Computed values

Al₂GaB₆ [R-3m, rhombohedral] / RPA@PBEsol (remark: doubtful: it includes the strain energy of another functional's geometry) / formation energy: 0.10 eV per atom
LaHI₂ [R3m, rhombohedral] / rVV10 / elastic constant C33: 34.81 GPa / elastic constant C44: 7.93 GPa / Poisson's ratio (Hill average): 0.258
SrZrP₂O₈ [C2/m, monoclinic] / hybrid DFT (HSE06) / calculated band gap: 5.93 eV
Y2Ga2AlN5 [R-3m] / hybrid DFT (HSE06) / calculated band gap: 2.03 eV